Formula; Space group; System; Theory; Remark; Result
trigonal Ge3 Si2 Sn1; No. 156; -; MACE-MPA-0 (machine-learned potential); -; mean atomic volume 24.1 Å³ per atom
trigonal Ga1 La1 Mg1; No. 157; -; r2SCAN+rVV10; -; average DOS within approximately ±0.4 eV of the Fermi level 0.423 states/eV per atom
iron triantimonide skutterudite; -; Bi at the Sb position, substituted fraction x = 1/24; PET-OMat-S (machine-learned potential); -; ΔE_sub 0.41 eV
ScAg2; I4/mmm; (110) surface, 12.6 Å film; DFT (r2SCAN); doubtful: it includes the strain energy of another functional's geometry; E_surf 1.22 J m-2
tungsten disulphide; -; neutral vacant S site in a sheet, 36-atom host supercell; DFT (PBEsol); -; ionization potential (IP) 5.77 eV
orthorhombic Co1 Ni1 Si4; No. 70; -; DFT (r2SCAN); -; average DOS within approximately ±0.4 eV of the Fermi level 0.180 states/eV per atom
(1 0 0)-oriented tetragonal Al4 Cu1 Ru1 surface; No. 97; film 11.9 angstroms in thickness; DFT (LDA); doubtful: it includes the strain energy of another functional's geometry; E_surf 1.99 J m-2
monoclinic Co2 F8 Mn1 Zn1; No. 6; -; DFT (r2SCAN); -; maximum atom-resolved spin moment 4.305 Bohr magnetons